Computed values

LaMnSi$_2$ in Cmcm, No. 63, (001) surface, 8.0 Å film by r2SCAN+rVV10 (remark: doubtful) → workfunction 3.69 eV